Calculated properties

Within r²SCAN, LaZrTiIr2 (space group I-4m2) is found to have an intraband plasma frequency of 3.32 eV, a v_F,rms of 3.38 ×10⁵ m/s, a ρ_0 × λ of 15.9 ×10⁻¹⁶ Ω m², a lowest plasma frequency ω_p of 2.81 eV, a Drude plasma energy (maximum over directions) of 3.54 eV and a resistivity–mean free path product along the best axis of 14.2 ×10⁻¹⁶ Ω m². Within r²SCAN, Ca2InBiN (space group #123) is found to have an intraband plasma frequency of 3.62 eV, a v_F,rms of 8.44 ×10⁵ m/s, a ρ_0 × λ of 32.7 ×10⁻¹⁶ Ω m², a lowest plasma frequency ω_p of 2.93 eV, a Drude plasma energy (maximum over directions) of 4.70 eV and a resistivity–mean free path product along the best axis of 20.9 ×10⁻¹⁶ Ω m². Rh3Bi (space group #221) was studied in r²SCAN, where its intraband plasma frequency equals 3.34 eV, its v_F,rms equals 4.14 ×10⁵ m/s and its ρ_0 × λ equals 18.6 ×10⁻¹⁶ Ω m². Within r²SCAN+rVV10, Rb3MgPa3S8 (space group #166) is found to have an intraband plasma frequency of 0.81 eV, a v_F,rms of 1.19 ×10⁵ m/s, a ρ_0 × λ of 95.3 ×10⁻¹⁶ Ω m², a lowest plasma frequency ω_p of 0.31 eV, a Drude plasma energy (maximum over directions) of 0.97 eV and a resistivity–mean free path product along the best axis of 66.9 ×10⁻¹⁶ Ω m². Within r²SCAN, Hf4AuGaN2 (space group #187) is found to have an intraband plasma frequency of 3.79 eV, a v_F,rms of 5.26 ×10⁵ m/s, a ρ_0 × λ of 18.9 ×10⁻¹⁶ Ω m², a lowest plasma frequency ω_p of 2.24 eV, a Drude plasma energy (maximum over directions) of 4.36 eV and a resistivity–mean free path product along the best axis of 14.6 ×10⁻¹⁶ Ω m². Sr3Ga4Sn4 (space group #71) was studied in r²SCAN, where its intraband plasma frequency equals 3.98 eV, its v_F,rms equals 7.46 ×10⁵ m/s, its ρ_0 × λ equals 26.7 ×10⁻¹⁶ Ω m², its lowest plasma frequency ω_p equals 1.23 eV, its Drude plasma energy (maximum over directions) equals 4.99 eV and its resistivity–mean free path product along the best axis equals 17.0 ×10⁻¹⁶ Ω m². Within r²SCAN, LaIrGe3 (space group #107) is found to have an intraband plasma frequency of 3.77 eV, a v_F,rms of 6.27 ×10⁵ m/s, a ρ_0 × λ of 22.1 ×10⁻¹⁶ Ω m², a lowest plasma frequency ω_p of 3.56 eV, a Drude plasma energy (maximum over directions) of 4.16 eV and a resistivity–mean free path product along the best axis of 17.5 ×10⁻¹⁶ Ω m². Within r²SCAN, Sr2Ag3GaGe4 (space group P-4m2) is found to have an intraband plasma frequency of 4.25 eV, a v_F,rms of 7.03 ×10⁵ m/s, a ρ_0 × λ of 20.8 ×10⁻¹⁶ Ω m², a lowest plasma frequency ω_p of 2.02 eV, a Drude plasma energy (maximum over directions) of 5.00 eV and a resistivity–mean free path product along the best axis of 15.5 ×10⁻¹⁶ Ω m².